DFT results

r²SCAN+D4, from the Fermi surface predicts that 1T-silicon ditelluride has a mean intraband plasma frequency of 3.37 eV.

r²SCAN, from the Fermi surface gives HfReSi (P-62m) a mean intraband plasma frequency of 2.36 eV.

r²SCAN, from the Fermi surface gives HfZrPt6 (P4/mmm) a mean intraband plasma frequency of 2.20 eV.

r²SCAN+rVV10, from the Fermi surface gives Rh2Se3 (R-3m) a mean intraband plasma frequency of 2.71 eV.

r²SCAN, from the Fermi surface predicts that TaNi7 (I4/mmm) has a mean intraband plasma frequency of 2.91 eV.

r²SCAN+rVV10, from the Fermi surface predicts that Ba3Ge2N2 (P21/m) has a mean intraband plasma frequency of 1.97 eV.

r²SCAN, from the Fermi surface predicts that NiIr3 (I4/mmm) has a mean intraband plasma frequency of 6.42 eV.

r²SCAN, from the Fermi surface gives MnIr8 (I4/mmm) a mean intraband plasma frequency of 5.62 eV.

r²SCAN, from the Fermi surface predicts that Y5SbSe4 (Immm) has a mean intraband plasma frequency of 5.01 eV.

r²SCAN, from the Fermi surface gives Ca2CoIn8 (P4/mmm) a mean intraband plasma frequency of 3.60 eV.

r²SCAN, from the Fermi surface predicts that Ir2Si3 (P63/mmc) has a mean intraband plasma frequency of 5.86 eV.

r²SCAN+rVV10, from the Fermi surface gives Ni2Se3 (P-31c) a mean intraband plasma frequency of 2.69 eV.

r²SCAN, from the Fermi surface predicts that Y4Bi3Te (I4/mmm) has a mean intraband plasma frequency of 3.36 eV.

r²SCAN, from the Fermi surface predicts that MgAg3Sn (P21/m) has a mean intraband plasma frequency of 5.34 eV.

r²SCAN, from the Fermi surface gives V3Zn (Cmmm) a mean intraband plasma frequency of 4.65 eV.

r²SCAN+rVV10, from the Fermi surface predicts that Hg5O2F5 (C2/m) has a mean intraband plasma frequency of 2.95 eV.

r²SCAN, from the Fermi surface predicts that Ni3Te4 (C2/m) has a mean intraband plasma frequency of 4.12 eV.

r²SCAN, from the Fermi surface gives Hf2TiN (Immm) a mean intraband plasma frequency of 3.62 eV.

r²SCAN, from the Fermi surface gives Fe5Co6Ge (Immm) a mean intraband plasma frequency of 5.11 eV.

r²SCAN, from the Fermi surface predicts that Hf2InN (P63/mmc) has a mean intraband plasma frequency of 4.06 eV.